Computed values

Cu2CdGeSeS3 (Cm), Cd vacancy, in the growth that favours it most by r2SCAN with HSE06 band edges (remark: further charges may be stable) → formation energy with Fermi level in mid gap 1.06 eV
KNa2BO3 (Pmmn), Be on B's site, in the growth that favours it most by r2SCAN with HSE06 band edges (remark: further charges may be stable) → formation energy with Fermi level in mid gap 0.04 eV
tetradymite Bi₂Te₂S, sulfur self-interstitial, in the growth that favours it most by r2SCAN+rVV10 with HSE06 band edges (remark: further charges may be stable) → formation energy with Fermi level in mid gap 1.56 eV
CuBeGaSe₃ (Cm), lithium at the beryllium position, in the growth that favours it most by r2SCAN with HSE06 band edges (remark: further charges may be stable) → formation energy with Fermi level in mid gap -0.24 eV
digallium pentatelluride (I4/m), iodine at the tellurium position, site 8h at 0.19 0.33 0, in the growth that favours it most by r2SCAN+rVV10 with HSE06 band edges (remark: further charges may be stable) → formation energy with Fermi level in mid gap 1.25 eV
Ag₂GaBSe₄ (I4̄), gallium antisite on the silver site, site 2a at 0 0 0, in the growth that favours it most by r2SCAN with HSE06 band edges (remark: further charges may be stable) → formation energy with Fermi level in mid gap 2.41 eV
tetragonal Sr₂ZnMoO₆, terbium at the strontium position, in the growth that favours it most by r2SCAN with HSE06 band edges (remark: further charges may be stable) → formation energy with Fermi level in mid gap -0.15 eV
CdZn4O5 (I-4m2), interstitial O, in the growth that favours it most by r2SCAN with HSE06 band edges (remark: further charges may be stable) → formation energy with Fermi level in mid gap 2.45 eV
Dy2OS2 (P21/c), interstitial Dy, in the growth that favours it most by r2SCAN with HSE06 band edges (remark: further charges may be stable) → formation energy with Fermi level in mid gap 4.51 eV
InGaN₂ (I4̄2d), vacancy on the gallium sublattice, in equilibrium with the phases into which the crystal would decompose by r2SCAN with HSE06 band edges → formation energy with Fermi level in mid gap 5.18 eV
silicon(IV) selenide (P2₁/c), phosphorus at the silicon position, site 4e at 0.36 0.2 0.36, in the growth that favours it most by r2SCAN+rVV10 with HSE06 band edges → formation energy with Fermi level in mid gap 0.84 eV
Cu₂ZnSiTe₂S₂ (C2), nitrogen at the sulfur position, in the growth that favours it most by r2SCAN with HSE06 band edges → formation energy with Fermi level in mid gap 2.37 eV